[GGA-PBEsol] ordered Pb2SnSe1.5Te1.5 [P1, triclinic], neutral Te_Se (site 2 of 3), simulation box of 24 atoms: average nearest-neighbor outward relaxation at the defect site = 0.095 Å, maximum change in position of a host atom = 0.134 Å
[r2SCAN meta-GGA] Br6 Cs2 Ta1 [Fm-3m, cubic], neutral v_Cs, simulation box of 36 atoms: average nearest-neighbor outward relaxation at the defect site = 0.014 Å, maximum change in position of a host atom = 0.039 Å
[r2SCAN meta-GGA] kingstonite (Rh3S4), neutral Rh_S (site 2 of 4), simulation box of 42 atoms: average nearest-neighbor outward relaxation at the defect site = 0.113 Å, maximum change in position of a host atom = 0.126 Å
[r2SCAN meta-GGA] Ag2TeS2Se [Cc], neutral Ag vacancy (next to 3 S and 1 Se), 48-atom cell: average nearest-neighbor outward relaxation at the defect site = -0.035 Å, maximum change in position of a host atom = 0.123 Å
[r2SCAN meta-GGA] Ag5Cu6Al [Cm], neutral Ag vacancy (next to 7 Ag and 6 Cu), 36-atom cell: average nearest-neighbor outward relaxation at the defect site = -0.027 Å, maximum change in position of a host atom = 0.102 Å
[r2SCAN meta-GGA] B2 Ga1 P3 [Cm, monoclinic], neutral v_P (site 1 of 6), simulation box of 24 atoms (remark: doubtful: the cell, or its vacuum, may be too small for this result): average nearest-neighbor outward relaxation at the defect site = 0.641 Å, maximum change in position of a host atom = 0.875 Å
[r2SCAN meta-GGA] Mo1 Pd1 Ti2 [Fm-3m, cubic], neutral v_Ti, simulation box of 32 atoms: average nearest-neighbor outward relaxation at the defect site = -0.020 Å, maximum change in position of a host atom = 0.034 Å
[r2SCAN meta-GGA] HfZrGe2 [R-3m], neutral Zr vacancy, 28-atom cell: average nearest-neighbor outward relaxation at the defect site = -0.092 Å, maximum change in position of a host atom = 0.094 Å